[RPBE on r²SCAN geometries] HfC in Fm-3m, vacancy-mediated migration of osmium, on C's site, paired with a vacancy of C, rich limits set by the pure elements or spontaneous vacancies, ignoring other compounds (remark: the same calculation in r2SCAN missed its lab check; diffusion in real samples may be far faster): diffusion activation energy at the equilibrium vacancy concentration under Hf-rich conditions = 1.91 eV, diffusion activation energy at the equilibrium vacancy concentration under C-rich conditions = 3.03 eV
[optB86b-vdW on r²SCAN geometries] RuSi in Pm-3m, vacancy-mediated migration of gallium, on Ru's site, paired with a vacancy of Ru, rich limits set by the pure elements or spontaneous vacancies, ignoring other compounds (remark: the same calculation in r2SCAN missed its lab check; may not be converged with the cell's size; diffusion in real samples may be far faster): diffusion activation energy at the equilibrium vacancy concentration under Ru-rich conditions = 4.41 eV, diffusion activation energy at the equilibrium vacancy concentration under Si-rich conditions = 3.81 eV